PBEsol gives a neutral Mg interstitial in MgAu8Al2 [P-1] (33-atom cell) a density of states within about 0.4 eV of the Fermi level of 0.227 states/eV per atom.
r²SCAN gives GdCoSi₃ [Fmm2] a longitudinal speed of sound in a polycrystal of 6.067 km/s, a transverse speed of sound in a polycrystal of 3.523 km/s and an elastic Debye temperature of 465.6 K.